Simulation summary

crystal  symmetry  system  theory  remark  result
unsupported (001) nanosheet comprising 6 cationic layers of m-HfO$_{2}$ (P21/c)  -  dopants in the second cation layer: 1 Zr for Hf in a bare 2×1 cell of 53 Å²  r2SCAN+rVV10  not checked against measurements; the k-mesh can miss a band edge  ionization energy (IE) on the side nearer the dopant atoms 7.38 eV; IP (far surface) 7.40 eV; χ (dopant-side surface) 3.21 eV; E$_{vac}$ − E$_{CBM}$ at the far surface 3.23 eV; theoretical energy gap (counting any surface states) 4.17 eV
diffusion of the interstitial H along the coincidence interface of Si-terminated CoSi2(111) with Si-terminated 3C-SiC(111)  -  9:13 coincidence cell, rotation angle 13.9°, SiC strained by 1.5% and 1.5%  GGA-PBEsol  the same calculation in r2SCAN missed its lab check; an idealized interface  migration barrier E$_{m}$, [$\bar{1}$01] direction 1.03 eV; migration barrier E$_{m}$, [1$\bar{2}$1] direction 1.03 eV; lowest-direction migration energy relative to bulk 0.72 eV; migration barrier in the easiest direction minus the bulk's, plus the segregation energy -0.10 eV
wurtzite BeO  #186  hydrogen interstitial (H$_{i}$), spin state with total moment 0 μB for defect charge +1 and 1 μB for defect charge 0, metastable form of the defect at charge +1  r²SCAN  one charge is never the lowest (negative U); one vibration describes it poorly; from an extrapolated curve; such barriers missed their lab check, and real ones can be far lower  classical electron capture barrier at charge +1 from the configuration coordinate diagram 0.03 eV; Marcus activation energy for electron capture by the defect in charge state +1 0.00 eV
α-cristobalite SiO$_{2}$(101) surface with 4.9 single silanol groups per nm²  -  band of the O-H stretch of weakly hydrogen-bonded OH bonded to Si (the lower in wavenumber of 2 such; one mode per cell) at the reacting site before the step O-H* + Si(nPr)Cl3 → O-Si(nPr)Cl2* + HCl, supercell cross-section 1.6 nm²  r2SCAN+rVV10  such values missed their lab check in r2SCAN+rVV10; rough for a hydrogen-bonded group  0→1 transition wavenumber (Morse oscillator estimate) 3500 1/cm
Ge4Se3S  P-1  As on Se's site, an ordered alloy, on the 2i site with 3 Ge neighbours at a mean 2.57 Å  HSE  may be too deep; not checked against measurements  acceptor ionization energy (-1/0) 0.19 eV
hydroxylated monoclinic HfO2(001), with 7.6 bridging OH per nm², then modified (added HCl: 5.7 per nm²)  -  recoil ejection of Cl from the surface, kick along the outward normal to the Cl atom, which has no covalent bonds to the surface and is outermost, 1.06 nm² cell at 0 K  r²SCAN  not checked against measurements; it's an ion on the surface but leaves neutral, so this includes moving an electron  neutral Cl removal energy at frozen geometry 5.53 eV
the aqueous cleavage of the Zn-Te bond of Zn(OH)(H2O)2-TeH (a cluster model of ZnTe) by HBr  -  3 further explicit waters, etchant at 1 mol/L, its parts already together, a path on which the metal first binds the new group  r2SCAN-D4/SMD//B3LYP-D4  this method missed its lab check; the metal has fewer neighbors than in many solids, so may react far more easily than its film; the metal may hold too few waters; ωB97M-V's barriers on metals are below measured ones  Δ‡G at 25 °C (greatest increase from the reactants or any preceding local minimum) 49.4 kJ mol⁻¹; decadic logarithm of the Eyring–Polanyi rate per bond in s⁻¹ at 25 °C with the pre-formed etchant complex at 1 mol dm⁻³ 4.1
amorphous InGaO_x (In/Ga = 2/1)  -  O atom (neighbours Ga at 1.84 Å (which has 4 O), In at 2.19 Å (5 O), In at 2.44 Å (5 O), In at 2.44 Å (6 O); 2.33 Å from the defect) at an O vacancy (charge 0; the missing O was bonded to 2 In and 2 Ga; nearest metals Ga at 1.6 Å, In at 2.1 Å, Ga at 2.2 Å, In at 2.4 Å and Ga at 3.4 Å), 1 eV broadening, energies calibrated against the measured ZnO peak  r2SCAN with half a core hole  such values missed their lab check; a learned potential made the glass; the structure isn't a minimum in HSE06  X-ray absorption onset E$_{onset}$ at the O K edge (0.25 Mb criterion) 530.92 eV; intensity-weighted mean energy of the O K-edge absorption (528–548 eV) 538.32 eV; location of the 1st of 3 maxima in the O K-edge absorption cross-section 533.0 eV; energy of the 2nd of 3 peaks in the O K-edge XANES 537.6 eV; O K-edge XAS peak energy E$_{peak}$ (3rd of 3) 545.2 eV
hydroxylated Y$_{2}$O$_{3}$ (bixbyite) (111), 3.1 bridging OH/nm^2  -  reaction O-Y(C5H5)2* + H2O → O-Y(C5H5)(OH)* + CpH (co-reactant's ligand exchange; following O-H* + YCp3 → O-Y(C5H5)2* + CpH; the grafted Y is bonded to one O and one OH of the surface), periodic surface cell, 1.94 nm²  rev-vdW-DF2//r2SCAN+rVV10  r2SCAN+rVV10 missed its lab check on barriers; the barrier may be largely the molecule's release from another site  activation energy from the adsorbed state 1.06 eV; apparent barrier referenced to separated reactants 0.04 eV; reverse barrier height with respect to the products in their adsorbed state 0.45 eV; overall kinetic barrier for reaction and desorption (largest cumulative climb between any state and a later one) 1.06 eV
bilayer of GaSe-type GaInS2 (S-Ga-In-S from the bottom) midway between AbbA BaaB and AbbA CbbC stacking  -  anion positions in capital letters, lowest atomic plane first  HSE06-D3(BJ) on r2SCAN+rVV10 geometries  not checked against measurements  change in electrostatic potential from the bottom vacuum to the top vacuum -828.9 mV
single Sn atom on freestanding 1H-WSe$_{2}$ monolayer with two adjacent Se column vacancies (four Se atoms missing)  -  -  RPBE on r2SCAN+rVV10 geometries  the same calculation in r2SCAN+rVV10 missed its lab check  adsorption energy at the most stable site, relative to the isolated atom (positive = bound) 2.61 eV; penetration transition-state energy vs. free atom -0.74 eV; most favourable site energy, adatom on the perfect sheet taken as zero -2.15 eV; transition-state energy for passing through the sheet, relative to an adatom on the pristine sheet -0.28 eV
heavily Mo-doped ZnO (P6₃mc) at a doping level of 5.9×10²⁰ cm⁻³ (1.39% of Zn replaced)  -  ordered neutral dopants, r2SCAN lattice parameters of the pristine host, site symmetry 3m, spin-orbit coupling neglected  r²SCAN  the same calculation in HSE06 missed its lab check  theoretical change in the gap between the host-like VBM and CBM on doping -0.017 eV
adsorbate-free anatase TiO$_{2}$(101)  -  ordered monolayer of the carboxylic acid C8H8O2 (R-COOH → RCOO* + H*, R = benzyl, H* on a surface anion), 5.17 molecules/nm², 2 per cell  rev-vdW-DF2  this kind of calculation missed its lab check; such tilts were far too large  mean θ$_{tilt}$ (tail axis to surface normal) 20.5 °
gas-phase dissociative electron attachment e⁻ + Ti(CH2Ph)Cl3 → Ti(CH2Ph)Cl2⁻ + Cl  -  -  r2SCAN-D4//ωB97X-D3(BJ)  not checked against measurements  thermochemical threshold at 0 K 2.74 eV
GaN(10$\bar{1}$0) clean surface  -  neutral Sb atom on N's site, periodic surface cell, 1.32 nm²  r2SCAN+rVV10  includes a rearrangement of the surface  mean distance from Sb in the second atomic layer to its bonded host neighbours 2.60 Å; mean Sb–host bond length with Sb two atomic layers below the topmost layer 2.56 Å
amorphous GaZnO_x (Ga/Zn = 1/5)  -  Zn atom (bonded to 4 O; 3.51 Å from the defect) at an O vacancy holding one H (charge -1; as H on metal; the missing O was bonded to 1 Ga and 3 Zn; nearest metals Ga at 1.7 Å, Zn at 1.8 Å, Zn at 2.3 Å, Zn at 2.6 Å and Zn at 3.1 Å)  r²SCAN  not checked against measurements; a learned potential made the glass; it may ionize in a larger cell; metals trap two of the electrons, and in HSE06 such forms are almost never as stable as charge +1; without the cell's charged background, about 0.2 eV higher per unit of positive charge; with the core hole its sign may differ  initial-state ΔBE(Zn 1s) vs. the Zn mean in the defect-free film -0.23 eV; defect-induced initial-state shift in the Zn 1s binding energy of the same atom -0.26 eV
fluorinated α-Al$_{2}$O$_{3}$(0001) with 5.1 terminal F and 5.1 μ-F per nm²  -  etch step *AlF2 + *O + HF(g) + H2O(g) → *AlF2-F + *O-H + H2O(g) (HF splitting its H-F bond over AlF2 and O, with H2O as the proton's relay), supercell cross-section 1.37 nm²  HSE06-D3(BJ)//r2SCAN+rVV10  -  theoretical initial thin-slab band gap including surface states 7.61 eV; HOMO level of the slab before the etch step (E$_{vac}$ = 0) -11.20 eV; E$_{LUMO}$ − E$_{vac}$ of the slab before reaction -3.60 eV
wet-etch step in which aqueous HF$_{2}$⁻ breaks the Zr-O bond of the ZrO$_{2}$ cluster model Zr(OH)$_{3}$-OZr(OH)$_{3}$  -  2 additional explicit water molecules, 1 M etchant, pathway in which the metal first binds the incoming group  r2SCAN-D4/SMD//B3LYP-D4  this method missed its lab check; the metal has fewer neighbors than in many solids, so may react far more easily than its film; the metal may hold too few waters; ωB97M-V's barriers on metals are below measured ones; forms with a further bridge, which can be much lower, were left out  Δ‡G at 25 °C (greatest increase from the reactants or any preceding local minimum) 55.3 kJ mol⁻¹; base-10 logarithm of the per-bond Eyring rate in s⁻¹ at 25 °C and an etchant concentration of 1 mol L⁻¹ 3.1
amorphous In-Ga oxide (In:Ga = 3:1)  -  O atom (bonded to 2 In and 2 Ga; 3.99 Å from the defect) at interstitial H (charge -1; as a hydroxyl; nearest metals In at 2.4 Å, Ga at 2.6 Å, In at 2.6 Å, In at 2.7 Å and In at 2.8 Å)  r²SCAN  not checked against measurements; a learned potential made the glass; it may ionize in a larger cell; metals trap two of the electrons, and in HSE06 such forms are almost never as stable as charge +1; without the cell's charged background, about 0.2 eV higher per unit of positive charge; with the core hole its sign may differ  initial-state ΔBE(O 1s) vs. the O mean in the defect-free film -0.20 eV; defect-induced initial-state shift in the O 1s binding energy of the same atom -0.03 eV
cleavage of the Ge–O bond by HF in water for the Ge(OH)-OGeOH cluster model of GeO  -  plus 3 explicit H2O, etchant conc. 1 M, proceeding associatively  ωB97M-V/C-PCM//B3LYP-D4  this method missed its lab check  free energy of the product complex with respect to the isolated reactants at 25 °C -24.7 kJ mol⁻¹
2H-MoS$_{2}$  -  nitrogen–tungsten defect pair (N$_{S}$–W$_{Mo}$), 2H stacking, cell parameters taken from experiment, defect charge -1  r²SCAN  -  average partial charge from Bader analysis of 2 molybdenum atoms 2.4 Å away from the defect center 1.39 e; Bader atomic charge at a single S site (distance to defect centre: 2.4 Å) -0.64 e; average partial charge from Bader analysis of 2 sulfur atoms 2.6 Å away from the defect center -0.67 e; average partial charge from Bader analysis of 2 sulfur atoms 3.2 Å away from the defect center -0.67 e; average partial charge from Bader analysis of 2 molybdenum atoms 3.3 Å away from the defect center 1.25 e; average partial charge from Bader analysis of 2 sulfur atoms 3.4 Å away from the defect center -0.65 e
otherwise H-covered C(001)-2×1 (diamond)  -  reaction SiH2(g) → SiH2* (addition to dangling bonds; one Si atom bonds to the bare site) at a bare C atom, co-adsorbed H on an adjacent C, slab supercell with 1.01 nm² surface area per side  r2SCAN+rVV10  not checked against measurements; a structure isn't fully relaxed  reaction energy with the separated reactants as the zero of energy, to the product -3.06 eV
Al(C$_{2}$H$_{5}$)$_{2}$(acac) adsorbed on Al-terminated NiAl(100)  -  acac: acetylacetonate  rev-vdW-DF2  this method missed its lab check  E$_{ad}$ (negative = bound) -3.22 eV; formation energy referenced to solid Al and gas-phase CH$_{4}$, H$_{2}$O and H$_{2}$ 3.01 eV
zero-bias MIM junction of FE ZrO$_{2}$(001) (Pca2_1) with W(110) on both sides  -  8 cation planes thick, bcc W strained to fit the film, abrupt single-domain model, polarization counted from cubic fluorite, with 1/2 O removed and 1/2 F added for each outermost cation at its top interface, polarized away from the top interface, at the interface that the polarization points away from  r2SCAN+rVV10  not checked against measurements  maximum vertical offset Δz of the film's O from its outermost cations (positive toward the electrode) 1.34 Å
Hf$_{0.5}$Zr$_{0.5}$O$_{2}$, tetragonal, S.G. P42/nmc, cation sites 6.25% Al and 6.25% Ta  -  epitaxially strained to the (001) plane of the polar phase at 0% biaxial strain, in its own lowest-energy orientation, single Hf$_{14}$Zr$_{14}$Al$_{2}$Ta$_{2}$O$_{64}$ SQS  GGA-PBEsol  not checked against measurements; the tetragonal cell is distorted, and is tetragonal only on average  mean electronic dielectric constant 5.25
the reaction Co(CH2CHCH2)(CO)3* → Co(CH2CHCH2)(CO)2* + CO* on Co(0001)  -  -  harmonic transition-state theory on rev-vdW-DF2  this method missed its lab check on barriers; a ligand is bound by another atom than usual; it probably has a faster way to split; the saddle is mainly another motion than the bond's breaking  log10 k$_{f}$(200 °C) in s⁻¹ 10.9; log10 k$_{f}$(300 °C) in s⁻¹ 11.2; log10 k$_{f}$(400 °C) in s⁻¹ 11.4
otherwise H-terminated Si(001)-2×1  -  band of the Ge-H stretch of GeH bonded to three Si (one mode per cell) at the reacting site after the step H2O(g) → OH* + H* (at the two atoms of one dimer (bare Si and bare Ge)), supercell cross-section 2.4 nm²  GGA-PBEsol  not checked against measurements; the product may have lower forms; rough, from few k-points  in-plane IR intensity per cell (x + y) 39 km/mol
wurtzite AlN  #186  carbon–gallium defect pair (C$_{N}$–Ga$_{Al}$), charge 0, spin 1/2, about C1 symmetry, nucleus: N with 4 Al at 1.89 to 1.91 Å, 3.11 Å from the atom with the most spin  DD-PBE0 on HSE06 geometries  -  isotropic ¹⁴N hfcc 5.44 MHz; ¹⁴N dipolar HFCC A$_{dip}$ (A∥ = A$_{iso}$ + 2A_dip) 2.75 MHz; e²Qq/h (¹⁴N) 0.34 MHz; atomic spin population (Voronoi partitioning) 0.049 electrons
CHC adsorbate on Al/Cu-terminated η2-CuAl(001) slab (axes b < c < a)  -  -  optB88-vdW//rev-vdW-DF2  the same calculation in rev-vdW-DF2 missed its lab check  ΔE$_{f}$ [CH$_{4}$(g)/H$_{2}$(g) reference] 3.42 eV
an O vacancy in amorphous In-W oxide (In:W = 14:1)  -  mean over sites  DD-PBE0  a learned potential made the glass; not checked against measurements; single trapped electrons weren't searched, and may be lower in hybrids; some of its traps are shallow in r2SCAN, and may ionise in a larger cell; leaves out sites that trap nothing; at some sites another trap is over 1 eV lower  trap depth E$_{c}$ − E$_{t}$ (0/+2) -0.35 eV; trap depth below E$_{C}$ of the (+2/0) level, after any downhill migration hop in each charge state -0.47 eV; +2/0 charge transition level below the conduction-band edge, without any site change between charge states 0.04 eV
gas-phase ligand exchange Mo(N(CH$_{3}$)$_{2}$)4 + SiH$_{2}$I$_{2}$ → Mo(N(CH$_{3}$)$_{2}$)3I + SiH$_{2}$IN(CH$_{3}$)$_{2}$  -  -  transition-state theory with Eckart tunneling on PBE0-D3(BJ)//ωB97X-D3(BJ)  not checked against measurements; part of the path wasn't followed, so the barrier may be higher; one step's saddle wasn't found in DFT; overstated, as the saddle lies below the reactants  log10 of the bimolecular rate constant in cm³/(molecule·s) at 100 °C (high-pressure limit) -19.9; log10 of the bimolecular rate constant in cm³/(molecule·s) at 200 °C (high-pressure limit) -19.3; log10 of the bimolecular rate constant in cm³/(molecule·s) at 300 °C (high-pressure limit) -18.9; log10 of the bimolecular rate constant in cm³/(molecule·s) at 400 °C (high-pressure limit) -18.5
W  #223  vacancy-assisted cadmium migration, replacing tungsten, with a tungsten-site vacancy as its partner  r²SCAN  not checked against measurements  E$_{m}$ (3D) 3.24 eV; peak energy of the highest impurity–vacancy exchange step, measured from the most strongly bound impurity–vacancy pair 1.58 eV; impurity–vacancy binding energy (positive if attractive) 0.63 eV